Computed values

## Si(111):OH (one OH bound to each first-layer Si), etch step (*Si)3Si(OH) + HBr(g) → (*Si)3SiBr + H2O(g) (HBr replacing OH), supercell cross-section 1.15 nm²
transition-state theory on r2SCAN+rVV10 results
remark: this method missed its lab check on barriers; a higher saddle may lie on the way; the saddle covers only a later part of the step
log10 of the rate of crossing the barrier in s⁻¹ (from the gas at 1 Torr, per free site, 25 °C): 0.4
log10 of the rate of crossing the barrier in s⁻¹ (from the gas at 1 Torr, per free site, 250 °C): 0.8
log10 of the rate of crossing the barrier in s⁻¹ (from the gas at 1 Torr, per free site, 600 °C): 1.0
log10 of the rate constant of crossing the barrier in s⁻¹ (from the start of the path, 25 °C): 1.6
log10 of the rate constant of crossing the barrier in s⁻¹ (from the start of the path, 250 °C): 6.2
log10 of the rate constant of crossing the barrier in s⁻¹ (from the start of the path, 600 °C): 8.7